BaZrPd2Sb2 (P-3m1)
functional: WC
remark: doubtful: it includes the strain energy of another functional's geometry
formation energy: -0.90 eV/atom

hexagonal Co3 In3 Pt2 (P-62m)
functional: r²SCAN
formation energy: -0.07 eV/atom

Ir4Ni2Pd3 (Immm)
functional: MACE-MPA-0 (machine-learned potential)
formation energy: 0.10 eV/atom

tetragonal Ba1 Sr5 (P4/mmm)
functional: r²SCAN-L
formation energy: 0.01 eV/atom

rhombohedral Li3 O2 (R-3m)
functional: RPA@r²SCAN
remark: doubtful: it includes the strain energy of another functional's geometry
formation energy: -1.31 eV/atom

monoclinic C6H6Se4 (P2_1)
functional: LDA
remark: doubtful: it includes the strain energy of another functional's geometry
formation energy: 0.26 eV/atom

Ba5Mg (P4/mmm)
functional: PBEsol
formation energy: 0.00 eV/atom

monoclinic ordered Sn0.25Si0.75O2 (C2)
functional: PBEsol+D3(BJ)
remark: doubtful: it includes the strain energy of another functional's geometry
formation energy: -2.40 eV/atom

trigonal Be1 Cd3 Mg2 Te6 (P3m1)
functional: HSE06
formation energy: -0.66 eV/atom

orthorhombic Ag2 Ba1 Se2 Si1 Te2 (Fmm2)
functional: WC
remark: doubtful: it includes the strain energy of another functional's geometry
formation energy: -0.60 eV/atom

monoclinic Br1 Se2 (C2/m)
functional: RPA@r²SCAN
remark: doubtful: it includes the strain energy of another functional's geometry
formation energy: -0.05 eV/atom

rhombohedral Cu3 S3 Te1 V1 (R3m)
functional: HSE06
formation energy: -0.63 eV/atom

tetragonal Ca1 Mg1 Sb1 (I4/mmm)
functional: PBEsol
formation energy: -0.76 eV/atom

Ti4MoCo3 (P4/mmm)
functional: TM
remark: doubtful: it includes the strain energy of another functional's geometry
formation energy: -0.29 eV/atom

tetragonal Cu3 Pd5 (P4/mmm)
functional: MACE-MPA-0 (machine-learned potential)
formation energy: -0.09 eV/atom

tetragonal Co5 Mo1 Ni1 Ta1 (P4/mmm)
functional: LDA
remark: doubtful: it includes the strain energy of another functional's geometry
formation energy: -0.23 eV/atom